gaseous Ta(SiH3)Cl4⁺, doublet, rearranged, cation of: tetrachloro(silyl)tantalum; ωB97X-D3(BJ); Hirshfeld atomic charge of Ta: 0.63 e; lowest Cl Hirshfeld atomic charge: -0.07 e; highest Hirshfeld charge on any Cl atom: 0.07 e; Hirshfeld ρs(Ta): 0.78; lowest Hirshfeld spin population (Nα − Nβ) on one Cl atom: 0.01; highest Hirshfeld-partitioned spin population at a single Cl center: 0.11
tetragonal La1 Ni9 Si2 in I4₁/amd, tetragonal, r²SCAN geometry; DFT-HSE06; ballistic-limit conductance per cross-sectional area, current crossing the (001) plane: 0.475 ×10¹⁵ S/m²; ballistic-limit conductance per cross-sectional area, current crossing the (100) plane: 0.309 ×10¹⁵ S/m²; ballistic-limit conductance per cross-sectional area, current crossing the (110) plane: 0.321 ×10¹⁵ S/m²; ballistic-limit conductance per cross-sectional area, current crossing the (101) plane: 0.439 ×10¹⁵ S/m²; ballistic-limit conductance per cross-sectional area, current crossing the (111) plane: 0.419 ×10¹⁵ S/m²
hydrogenated amorphous silicon carbonitride (a-SiCN:H, 39 at.% H, Si₃₆N₂₂C₂₈H₅₄ cell), reaction Si-C + CH3OH → Si-OCH3 + H-C of one molecule with one Si-C bond, single typical site: bond length 1.9 Å, Si under attack with 1 N and 3 C neighbors, departing C with 1 H and 3 Si neighbors and angles to the bond of 104°, 110° and 121°; transition-state theory on r²SCAN+rVV10 (remark: not checked against measurements; the glass is a bond-switching model; no tunnelling or back reaction); log10 of the frequency factor in s⁻¹ at 25 °C, zero-point term included: 12.3; log10 of the reaction rate constant k in s⁻¹ at 400 °C, starting from the molecular precursor state beside the bond: -12.4; log10 of the rate in s⁻¹, normalized per bond, at the equilibrium gas loading for 1 bar and 400 °C: -16.2; log10 of the frequency factor in s⁻¹ at 400 °C, zero-point term included: 11.3; log10 of the reaction rate constant k in s⁻¹ at 900 °C, starting from the molecular precursor state beside the bond: -2.6; log10 of the rate in s⁻¹, normalized per bond, at the equilibrium gas loading for 1 bar and 900 °C: -7.7
clean Ru(0001), reaction Hf(OtBu)4 → C16H35HfO4* + H* (by C-H scission; Hf(OtBu)4 = tetrakis(tert-butoxo)hafnium) at a full inhibitor layer of 3-hexyne (bound by hexyne → C6H9* + ½ H2; 3.2 per nm²), less one molecule per cell,, lateral cell area 1.57 nm², under 10 Pa of gas; transition-state theory on optB88-vdW//r²SCAN+rVV10 (remark: not checked against measurements; with estimated vibrations); Arrhenius activation energy Ea with the adsorbed state as initial state, T = 250 °C: 1.43 eV; lg(k/s⁻¹) for the reaction starting from the adsorbed state, 250 °C: -2.4; log10(k_rev/s⁻¹) at 250 °C: 5.6; log10 of the reaction probability at 250 °C: -13.5
Sn–Ir pair (neutral atoms, isolated), lowest electronic state found, relative to the separated-atom limit; scalar-relativistic LDA (remark: not checked against measurements; lacks spin-orbit coupling, which matters here); interaction energy at a separation of 1.8 Å: 2.730 eV; interaction energy at a separation of 2 Å: -3.171 eV; interaction energy at a separation of 2.2 Å: -5.238 eV
gaseous Pt(MeCp), name: (methylcyclopentadienyl)platinum; PBE0-D3(BJ)//ωB97X-D3(BJ) (remark: not checked against measurements; includes a large, rough spin-orbit shift); vertical detachment energy of the isomerized anion: 1.70 eV
gaseous Te(tBu)2, name: bis(tert-butyl)tellurium; ωB97M-V without VV10//ωB97X-D3(BJ); net dipole moment: 1.41 D
cleavage of the Si–O bond by aqueous H₂F₃⁻ in the Si(OSiH₃)F₂-OSiH₃ cluster model of SiO₂, plus 3 explicit H2O, etchant conc. 1 M, proceeding associatively; ωB97M-V/SMD//B3LYP-D4 (remark: this method missed its lab check; in ωB97M-V/SMD it lies below a neighboring minimum, so is no barrier from that side); ΔG(separated reactants → H-transfer TS3) at 25 °C: -3.5 kJ mol⁻¹
a-SiO₂ slab with 4.1 surface OH per nm², reaction O-[C3H9Si]* + Hf(NO3)4 → O-Hf(NO3)3* + [C3H9Si]NO3 at a full inhibitor layer of (dimethylamino)trimethylsilane (bound by SiMe3(NMe2) + H* → SiC3H9* + C2H7N; 2.8 per nm²), less one molecule per cell,, lateral cell area 1.45 nm², under 10 Pa of gas; transition-state theory on optB88-vdW//r²SCAN+rVV10 (remark: not checked against measurements; one patch of a glass that a learned potential made; the slab has a lower form; with estimated vibrations); lg(k/s⁻¹) for the reaction starting from the adsorbed state, 250 °C: -6.1
a-Al₂O₃ slab with 7.2 surface OH per nm², Mo(CO)6 adsorbed on a full inhibitor layer of benzenethiol (bound by PhSH + OH* → C6H5S* + H2O; 2.7 per nm²), less one molecule per cell,, 1.11 nm² supercell; transition-state theory on r²SCAN+rVV10 (remark: not checked against measurements; a better pose may have been missed; one patch of a glass that a learned potential made; the slab has a lower form; with estimated vibrations); Arrhenius activation energy for molecular desorption (250 °C): 0.67 eV; log10 of the pre-exponential factor for molecular desorption in s⁻¹ at 250 °C: 17.6; log10(k_des/s⁻¹) for molecular desorption at 150 °C: 9.6; log10(k_des/s⁻¹) for molecular desorption at 250 °C: 11.2; log10(k_des/s⁻¹) for molecular desorption at 350 °C: 12.2
amorphous In-Zn oxide (In:Zn = 1:2), O vacancy (charge +1; the missing O was bonded to 2 In and 2 Zn; nearest metals In at 1.7 Å, Zn at 2.2 Å, Zn at 2.5 Å, In at 2.6 Å and Zn at 2.9 Å); HSE06 on r²SCAN geometries (remark: not checked against measurements; a learned potential made the glass; it may ionize in a larger cell; this form is never the stable one in HSE06); standard deviation of the complete electron paramagnetic resonance line shape from hyperfine coupling to indium, gallium and hydrogen nuclei: 293.3 mT; square root of the second central moment of the full EPR spectrum due to In, Ga and H hyperfine interactions without the nucleus contributing most: 7.9 mT; normalized participation ratio of the spin density (~160-atom cell): 0.045
Heusler LuCu₂In in Fm3̄m, cubic; DFT-r2SCAN (remark: not checked against measurements); Lu s-orbital share of the PDOS at EF: 1 %; PDOS_Lu-d(EF)/ΣPDOS(EF): 51 %; Cu s-orbital share of the PDOS at EF: 5 %; PDOS_Cu-p(EF)/ΣPDOS(EF): 5 %; PDOS_Cu-d(EF)/ΣPDOS(EF): 14 %; In s-orbital share of the PDOS at EF: 1 %
(110) surface of tungsten carrying 5.3 Cl per nm² on the terrace, etch step *WO2 + *Cl → WO2Cl(g) (the W is an adatom, and takes Cl from the terrace), 1.13 nm² surface cell; transition-state theory on RPBE//r²SCAN+rVV10 (remark: not checked against measurements; the products lie above the transition state); log10(k/s⁻¹) for barrier crossing at 25 °C: -1.1; log10(k/s⁻¹) for barrier crossing at 250 °C: 5.0; log10(k/s⁻¹) for barrier crossing at 600 °C: 8.2
clean Si(001)-2×1, with one Sn atom just under the site, reaction SiH2Cl2(g) → SiHCl2* + H* (dissociative adsorption) at the two atoms of one dimer (bare Si and bare Si), 2.36 nm² cell; r²SCAN+rVV10; change in activation energy on including ZPE, with the adsorbed state as the initial state: -0.01 eV; ZPE correction to the transition state energy, referenced to the separated reactants: -0.01 eV; change in the pre-reaction adsorption energy on including ZPE: 0.01 eV; ZPE contribution to the overall reaction energy, from the separated reactants to the product: 0.02 eV
superlattice of alternating rutile TiO₂ and ZrO₂ layers in the (110) orientation, 1 and 1 cation planes in turn, stress-free, space group Pc, the ideal rutile cell's axes a ≤ b; DFT (LDA) (remark: not checked against measurements; undoped rutile TiO2 comes out much too soft); mean polar off-centring of titanium along the a axis: 0.127 Å; site-averaged Ti polar displacement δb: 0.127 Å; mean Ti polar displacement along the c axis: 0.098 Å
antiparallel bilayer of Bi2Se3 on InSe sliding from AbbA BaCbA to AbbA CbAcB stacking, stacking written from the bottom layer up, anion sites capitalized, lattice mismatch fully accommodated by strain; HSE06-D3(BJ) on r²SCAN+rVV10 geometries (remark: not checked against measurements; rough at this method's coarser settings); change in the vacuum-to-vacuum electric potential difference, top minus bottom: -12.4 mV; switchable vertical polarization in 2D (half the absolute difference in areal dipole density between the two states): 0.055 pC/m
Kr–Os pair (neutral atoms, isolated), lowest electronic state identified; scalar-relativistic r²SCAN; energy of the highest occupied orbital at an internuclear distance of 1.4 Å: -4.83 eV; energy of the highest occupied orbital at an internuclear distance of 1.5 Å: -4.31 eV; energy of the highest occupied orbital at an internuclear distance of 1.6 Å: -3.92 eV; energy of the highest occupied orbital at an internuclear distance of 1.8 Å: -4.09 eV; energy of the highest occupied orbital at an internuclear distance of 2 Å: -4.11 eV; energy of the highest occupied orbital at an internuclear distance of 2.2 Å: -4.56 eV
outward O diffusion at Nb(110), 1.6 O nm⁻², initial state: lowest-energy site 2.15–4.3 Å deep, final state: lowest-energy site ≤ 2.15 Å deep; RPBE + harmonic transition-state theory on rescaled rev-vdW-DF2 geometries and vibrations; log₁₀(k/s⁻¹) at 200 °C: -1.8; log₁₀(k/s⁻¹) at 300 °C: 0.8; log₁₀(k/s⁻¹) at 400 °C: 2.6
reaction RhCp(CO)2* → RhCp(CO)* + CO* on Si-terminated MnP-type RhSi(011) (axes b < a < c); r²SCAN+rVV10//rev-vdW-DF2 (remark: this method puts whole depositions too far uphill); ΔrE for separately adsorbed species: -0.69 eV
CH₂C(O)CHCO on Co(0001); rev-vdW-DF2; total net Bader charge summed over the adsorbate atoms: -1.31 e; ΔΦ upon adsorption (1 adsorbate per 0.85 nm²): -0.42 eV; highest adsorbate normal-mode frequency (harmonic approximation): 3038 cm-1
the gas-phase ion-pair formation e⁻ + Te(NHMe)2 → Te(NHMe)⁻ + NHMe⁺ (rearranged) + e⁻; B2GP-PLYP-D3(BJ)//ωB97X-D3(BJ) (remark: not checked against measurements); minimum energy thermochemically required for the reaction at 0 K: 6.46 eV
homogeneous gas reaction in which Ru(C₆H₆) oxidatively adds CH₃OH to afford RuH(C₆H₆)(CH₃O); r²SCAN-D4//ωB97X-D3(BJ) (ωB97X-V for some structures) (remark: the same calculation in ωB97M-V missed its lab check on activation energies); Δ‡H at 298 K (singlet PES, referenced to separated reactants): -34.2 kJ mol⁻¹
Al in Fm-3m, Ta on Al's site at the intrinsic stacking fault on (111); r²SCAN (VASP) (remark: not checked against measurements; the reference site may not be converged); segregation energy at the site closest to the fault plane (negative = bound): -0.114 eV
SiBr3 adsorbed on Si-terminated ZrSi2(021) (axes c < a < b); rev-vdW-DF2 (remark: this method missed its lab check); reaction energy to form it from the gases HBr, SiH₄ and H₂: -3.58 eV